Computed values

At the DFT-r2SCAN level, CsPd$_{2}$F$_{5}$ (Imma, #74) shows a first-neighbor distance r(Pd–F) of 1.97 Å and a first-neighbor distance r(Cs–F) of 3.02 Å.

At the r²SCAN+rVV10 level, CuAsTe$_{3}$ (Cmc2$_{1}$, #36) shows a phonon contribution to the Helmholtz free energy (T = 50 K) of 19 meV/atom, a phonon contribution to the Helmholtz free energy (T = 100 K) of 11 meV/atom, a phonon contribution to the Helmholtz free energy (T = 200 K) of -18 meV/atom, a phonon contribution to the Helmholtz free energy (T = 298 K) of -59 meV/atom, a phonon contribution to the Helmholtz free energy (T = 600 K) of -230 meV/atom and a phonon contribution to the Helmholtz free energy (T = 1000 K) of -516 meV/atom.

At the r²SCAN + SOC level, electrons in the conduction band of SrBiVO$_{5}$ (P$\bar{1}$, #2) shows a Seebeck coefficient α for a doping density of 1e+18/cm³ at 600 K of -750 uV/K, a Seebeck coefficient α for a doping density of 1e+19/cm³ at 600 K of -552 uV/K, a Seebeck coefficient α for a doping density of 1e+20/cm³ at 600 K of -354 uV/K and a Seebeck coefficient α for a doping density of 1e+21/cm³ at 600 K of -156 uV/K.

According to r²SCAN+rVV10, Sc2Te3 (Fddd) has a phonon contribution to the Helmholtz free energy (T = 50 K) of 24 meV/atom, a phonon contribution to the Helmholtz free energy (T = 100 K) of 18 meV/atom, a phonon contribution to the Helmholtz free energy (T = 200 K) of -6 meV/atom, a phonon contribution to the Helmholtz free energy (T = 298 K) of -41 meV/atom, a phonon contribution to the Helmholtz free energy (T = 600 K) of -194 meV/atom and a phonon contribution to the Helmholtz free energy (T = 1000 K) of -456 meV/atom.

At the r²SCAN and r²SCAN+rVV10 level, AgMg$_{2}$AlTe$_{4}$ (I$\bar{4}$2m, #121) shows an ε$_{inf}$ of 6.07, a lattice contribution to the static dielectric constant of 2.02, a RI of 2.46, a birefringence of 0.050, a reflectivity below the band gap of 0.178 and an electronic polarizability of 38.1 Å³ per formula unit.

At the DFT-r2SCAN level, CaMn$_{2}$As$_{2}$ (P$\bar{3}$m1, #164) shows a calcium phonon band centre of 166 cm⁻¹, a manganese phonon band centre of 167 cm⁻¹ and an arsenic phonon band centre of 158 cm⁻¹.

According to r²SCAN+U and HSE06, KNiCl$_{3}$ (P6$_{3}$cm, #185) has an ε$_{inf}$ of 2.88, a lattice contribution to the static dielectric constant of 5.75, a RI of 1.70, a birefringence of 0.101, a reflectivity below the band gap of 0.067 and an electronic polarizability of 11.1 Å³ per formula unit.

According to r²SCAN and r²SCAN+rVV10, GeO (Pmn21) has a maximum Pockels coefficient r$_{max}$ of 4.56 pm/V, a largest EO figure of merit n³r of 72.5 pm/V and a maximum n³r/ε with ε along the applied field of 6.33 pm/V.